Calculated properties

* wurtzite AlN (P63mc), Zr on Al's site next to interstitial N, charge -2, Cs symmetry: HSE06 at r²SCAN's lattice mean bond length d_N–Al from the defect N to its 3 nearest Al atoms (72-atom host supercell, 1×1×1 k-mesh) 1.979 Å